Calculated properties

| Formula | Symmetry | Case | Theory | Remark | Result |
|---|---|---|---|---|---|
| LaCoC | P42/mmc | neutral C vacancy, 24-atom cell | BEEF-vdW | - | spin polarization near the Fermi level -16.23 %; total magnetization of the cell 3.286 Bohr magnetons; largest atomic spin magnetic moment 1.101 Bohr magnetons |
| RhNi3 | Pm-3m | (111) surface, 8.2 Å film | r2SCAN+rVV10 | - | spin polarization near the Fermi level -78.90 %; largest atomic spin magnetic moment 1.001 Bohr magnetons |
| Co3Zn intermetallic | #123 | (110)-oriented surface, 3.6 Å thick film | DFT (r2SCAN) | doubtful | spin polarization near the Fermi level -58.41 % |
| SrFe2OS2 | #59 | Ga substitutional on Fe (Ga(Fe)), 12.5% Ga substitution | DFT (r2SCAN) | not the ground state | spin polarization near the Fermi level -99.80 %; total magnetization of the cell 27 Bohr magnetons; largest atomic spin magnetic moment 3.280 Bohr magnetons |
| calcium manganese antimonide (CaMnSb2) | #129 | - | r2SCAN+rVV10 | not the ground state | spin polarization near the Fermi level -21.02 %; largest atomic spin magnetic moment 4.349 Bohr magnetons |
| Sc4Rh2CoPd intermetallic | #166 | neutral antisite Co on the Pd sublattice (Co(Pd)), supercell of 32 atoms | r2SCAN+rVV10 | - | spin polarization near the Fermi level 19.03 %; largest atomic spin magnetic moment 1.380 Bohr magnetons |
| LaMnOTe2 | #12 | I substitutional on Te (I(Te)) (3-fold site), site fraction 1/12 | mBEEF | not the ground state; doubtful: the average over energy may be far from the value at the Fermi level itself, and can even change the other way | spin polarization near the Fermi level 67.43 % |
| HfPtZn intermetallic | #189 | vanadium substitutional on Hf, 16.7% V substitution | DFT (r2SCAN) | - | spin polarization near the Fermi level -4.20 % |
| 6R-TaS2 | - | Mn substitutional on Ta (Mn(Ta)) (site 1 of 2), site fraction 1/8 | DFT (r2SCAN) | doubtful | spin polarization near the Fermi level 0.86 %; total magnetization of the cell 5.852 Bohr magnetons |
| B2 VRu | - | Mn substitutional on vanadium (Mn(V)), 25% Mn substitution | TM | - | spin polarization near the Fermi level 24.88 %; total magnetization of the cell 4.658 Bohr magnetons; largest atomic spin magnetic moment 3.286 Bohr magnetons |
| Ti5Mn4Co intermetallic | #123 | (110)-oriented surface, 8.3 Å thick film | DFT (PBEsol) | doubtful | spin polarization near the Fermi level -34.54 % |
| Ni3In intermetallic | #194 | W substitutional on In (W(In)), site fraction 1/6 | DFT (r2SCAN) | - | spin polarization near the Fermi level -7.89 %; total magnetization of the cell 0.784 Bohr magnetons; largest atomic spin magnetic moment 0.114 Bohr magnetons |